DFT results

Compound	Symmetry	Functional	Result
Gd2 O9 W2	Cmcm	r2SCAN	volume per atom 12.6 Å³/atom
Co3 Ge1	Pm-3m	r2SCAN	interband part of Im ε(ω) at a photon energy of 3 eV 9.7; interband part of Im ε(ω) at a photon energy of 5 eV 11
Br2 Cs2 I4 U1	P-1	r2SCAN+U	effective electron mass in the a direction 19 m0
Au3 Ga3 Pd1	C2/m	r2SCAN	interband part of Im ε(ω) at a photon energy of 3 eV 10; interband part of Im ε(ω) at a photon energy of 5 eV 5.9